Simulation summary

r²SCAN gives LiGa₃ (Pm3̄m, cubic) a mean atomic volume of 16.2 A^3/atom.
r²SCAN predicts that FeB2 (Pnma) (+1% biaxial strain in the (010) plane) has a strain energy of 3.021 meV per atom and a direction-averaged in-plane stress σip (positive for tension) of 6.876 GPa.
PBE gives Lu₄In₄AlGaN₁₀ (Pm, monoclinic) (remark: doubtful: it includes the strain energy of another functional's geometry) an E_form of -0.79 eV/atom.
r²SCAN predicts that La2MnFeO6 (Fm-3m) has a DOS near EF (about ±0.2 eV) of 0.266 states/eV per atom, a DOS spin polarization near EF of -83.34 % and a max. atomic spin moment ms of 3.621 Bohr magnetons.
LDA gives SiO₂ (I4₁/amd, tetragonal) a CBM effective mass of 0.45 m_e. Measurements on SiO2 (amorphous) find an electron mass of 0.5 m_e (film, tunnelling effective mass, thermally grown thin oxide, Fowler-Nordheim tunnelling).
rev-vdW-DF2 predicts that MoSeTe (R3m, rhombohedral) has a mean atomic volume of 22.8 A^3/atom.
PET-MAD-S 1.6+D3(BJ) (machine-learned potential) gives CuAu-ordered GaAlN₂ (+3% uniaxial strain along [001]) a mean atomic volume of 10.9 A^3/atom.
PBEsol gives a two-dimensional structure of NiCl₂ (+1.2% biaxial strain in its plane) an average distance from each atom to its closest neighbor of 2.367 Å, a thickness excluding van der Waals radii of 2.547 Å, a smallest first-neighbour distance of nickel of 2.367 Å and a largest Ni–ligand distance in the first coordination shell of 2.367 Å.
PBE predicts that TiPtAl₂ (Fm3̄m, cubic) (+1% uniaxial strain along [110], other dimensions held) has a magnetic moment of 0.53 μB per atom.
r²SCAN predicts that KFeBr₄ (P4/mmm, tetragonal) (remark: doubtful) has a hole conductivity effective mass (directional harmonic mean) of 1.038 m_e.
PBEsol gives PtGe (I4̄m2, tetragonal) a D_calc of 13.27 g cm⁻³, an average distance from each atom to its closest neighbor of 2.553 Å, an a of 4.915 Å, a c lattice constant of 2.773 Å and a mean distance d_avg of the 6 nearest atoms from the Pt site of 2.627 Å.
LDA gives FeCoPtNi (Pmmm, orthorhombic) (+2.4% biaxial strain in the (010) plane) a DOS near EF (about ±0.2 eV) of 0.798 states/eV per atom, an average electron speed at the Fermi level of 3.436 10⁵ m/s, a DOS spin polarization near EF of -38.77 % and a max. atomic spin moment ms of 2.808 Bohr magnetons.
PBE gives VHfTaC3 (P-3m1) (P-3m1 order with 17% unlike pairs) a mean atomic volume of 11.0 A^3/atom.
PBE gives NiPdRh₄S₈ (F4̄3m, cubic) (+1.2% biaxial strain in the (001) plane) a mean atomic volume of 17.2 A^3/atom.
HSE06@PBE predicts that K₂MgF₄ (I4/mmm, tetragonal) has a calculated E_gap of 8.88 eV.
PBE predicts that L21 MnNi₂Si has a magnetic moment of 0.94 μB per atom.